Calculated properties

When the gas-phase reaction B(OEt)3 + HF → BF(OEt)2 + EtOH is calculated with ωB97M(2)//PBE0-D3(BJ) (remark: not checked against measurements; the barrier from the reactants' complex may be much higher), the enthalpy of activation at 298 K (one step, relative to separated reactants) is 70.7 kJ mol⁻¹.
When Ru(dmbd)(CO)3 adsorbed on Ru(0001) precovered with 7.5 NH per nm² (1.59 nm² cell, dmbd: 2,3-dimethylbutadiene) is calculated with r²SCAN+rVV10//rev-vdW-DF2 (remark: the same calculation in rev-vdW-DF2 missed its lab check on clean surfaces), the adsorbate binding energy (negative = attractive) is -3.65 eV.